formula	space group	case	method	remark	result
potassium copper zinc fluoride (K2CuZnF6)	P4/mbm	-	r2SCAN+U	-	site-resolved magnetic moment (Cu) 0.80 μ_B
Cl2 F1 Pu1	R3m	-	r2SCAN+rVV10 shifted to the HSE06 gap	-	absorption threshold for vertical transitions at α = 1 μm⁻¹ 3.42 eV; calculated absorption threshold measured from the band-gap energy 0.04 eV; absorption threshold for vertical transitions at α = 10 μm⁻¹ 6.21 eV; direct absorption coefficient at 589 nm 0.00 per μm; theoretical maximum power conversion efficiency of a 0.5 μm thick solar cell from direct absorption 1.5 %
C1 Ge2 La2 Os2	C2/m	-	r2SCAN	-	osmium electric field gradient (V_zz) -13.3 ×10²¹ V/m²; electric field gradient asymmetry η at the osmium nucleus 0.41
magnesium mercury tin arsenide (MgHgSn2As4)	I-4	vacancy on the tin sublattice, site 2d at 0 0.5 0.75	HSE06	further charges may be stable	(2+/0) thermodynamic transition level above the valence band edge 0.14 eV; (2+/0) thermodynamic transition level below the conduction band edge 0.31 eV
silver palladium fluoride (AgPdF6)	P-1	-	HSE06	-	maximum absolute site-projected moment within Ag spheres 0.64 μ_B
strontium calcium germanide (SrCa3Ge2)	Pmc21	boron dopant on a germanium site, site 2a at 0 0.36 0.76	HSE06	-	(+/0) thermodynamic transition level above the valence band edge 0.04 eV; donor ionization energy (+/0) 0.78 eV; acceptor ionization energy (0/-) 0.46 eV; (0/-) thermodynamic transition level below the conduction band edge 0.36 eV
Ag1 Ga1 Ge1 S4	I-4	-	r2SCAN	-	Ag root mean square displacement (1D RMSD) at 298 K 0.152 Å; Ga root mean square displacement (1D RMSD) at 298 K 0.102 Å; Ge root mean square displacement (1D RMSD) at 298 K 0.099 Å; S root mean square displacement (1D RMSD) at 298 K 0.111 Å
calcium platinum germanide (CaPtGe2)	Immm	-	HSE06+SOC	-	a-axis Seebeck coefficient α_a (undoped, T = 900 K) -1 uV/K
lithium bismuth neptunium sulfide (Li3Bi3NpS8)	R-3m	-	r2SCAN	-	calculated E_g 1.4 eV
strontium ruthenium iridium boride (SrRuIrB2)	I-4m2	-	r2SCAN	-	iridium electric field gradient (V_zz) 41.2 ×10²¹ V/m²; electric field gradient asymmetry η at the iridium nucleus 0.00; magnitude of the Ir quadrupole coupling constant 813 MHz; highest Ir NQR frequency 406 MHz
Hf–O glass (33.3 at.% Hf and 66.7 at.% O)	-	cobalt dopant on a hafnium site, mean over sites	HSE06	this method failed its lab check; a learned potential made the glass	(-/2-) thermodynamic transition level above the valence band edge 2.05 eV; (-/2-) thermodynamic transition level below the conduction band edge 3.56 eV; (2-/3-) thermodynamic transition level above the valence band edge 4.94 eV; (2-/3-) thermodynamic transition level below the conduction band edge 0.67 eV
AlSnSe	R-3m	electrons	HSE06+SOC	-	Seebeck coefficient at 600 K and a carrier concentration of 1e+18 cm⁻³ -19 uV/K
rhombohedral RbSmS2(10-14) with a SiO2(100) (I-42d) overlayer	-	-	r2SCAN+rVV10	-	work of separation 0.47 J/m2
Ag2In2GeSe6	Cc	electrons	r2SCAN+SOC	The undoped crystal's own electrons and holes change the coefficient by 10 μV/K or more up to 10¹⁸ per cm³ at 900 K, and the second set's often at heavier doping and lower temperature too. Those values hang on the gap, and on giving electrons and holes the same relaxation time. r2SCAN usually makes a gap too narrow. HSE06 gives these bands a gap of 1.34 eV	maximum PF/τ at 900 K with a Seebeck coefficient of at least 100 μV/K in magnitude 8.6 ×10¹⁰ W/(m K² s)
Cu2 La1 O2 S2 Y1	P4mm	conduction-band electrons	HSE06+SOC	-	Seebeck coefficient at 900 K and a carrier concentration of 1e+20 cm⁻³ -174 uV/K; Seebeck coefficient at 900 K and a carrier concentration of 1e+21 cm⁻³ -91 uV/K
monoclinic B4C(010) with a cubic TiTc(100) overlayer	-	-	r2SCAN+rVV10 with HSE06 band edges	this method failed a lab check: a barrier's change between two metals on one substrate	φ_Bn 2.35 eV; φ_Bp 1.43 eV